DFT results

PBE gives InAgO [#67] (at p = 9 GPa) a N(E) within ~0.2 eV of E_F of 0.109 states/eV per atom.
PBE gives CrNbCN [#123] (with the lattice vectors of TiNbCN) a calculated VBM–CBM gap of 0.0 eV.
HSE06 gives SiGe [Pmma] a calculated minimum vertical band gap of 1.016 eV.
PBEsol predicts that Sr2MnVO6 [#25] (with the lattice vectors of Ba2MnVO6) has a N(E) within ~0.2 eV of E_F of 0.215 states/eV per atom, a degree of spin polarisation around E_F of 9.71 % and a highest spin magnetic moment among all atomic sites of 2.890 μB.
r²SCAN gives GaAlO3 [#155] (with the lattice vectors of InAlO3) a G_VRH of 63.76 GPa, a VRH Young's modulus of 162.5 GPa, an elastic modulus C11 of 236.3 GPa, an elastic modulus C12 of 100.5 GPa and an elastic modulus C13 of 29.88 GPa.
SCAN predicts that Hf2Ta3V2C7 [#160] (remark: doubtful: it includes the strain energy of another functional's geometry) has an enthalpy of formation of -0.7 eV/atom.
PBE+U predicts that Eu2Pd2Ge [#43] has a lattice constant a of 10.27 Å, a unit cell dimension b of 15.78 Å and a c-axis length of 5.866 Å.
r²SCAN+rVV10 predicts that ordered CdSe0.25Te0.75 [#8] has a calculated minimum vertical band gap of 0.932 eV.
LDA gives CaOsO2Se [#123] (at p = 9 GPa) a V/N of 15 A^3/atom.
vdW-DF gives TiVO4 [#44] a V/N of 12 A^3/atom.
PET-OMat-S (machine-learned potential) gives SiC7 [#215] (+0.8% (001) biaxial strain) a lowest zone-center optical phonon frequency (negative if imaginary) of 519.5 cm^-1.
PBE predicts that VCoNiSi6 [#107] has a lattice constant a of 3.623 Å, a c-axis length of 18.84 Å, a density of 4.526 g/cm^3, a nearest-neighbor distance averaged over all atoms of 2.342 Å, a shortest Ni nearest-neighbour distance of 2.339 Å and a maximum distance from Ni to its first-shell neighbors of 2.349 Å.